When CH3CH2C(O)CHCHCHCH* + O* -> CH3CHC(O)CHCHCHCH* + OH* on Rh (111) is calculated with optB88-vdW//rev-vdW-DF2 (remark: not checked against measurements), the reaction energy (each species adsorbed separately) is -0.07 eV.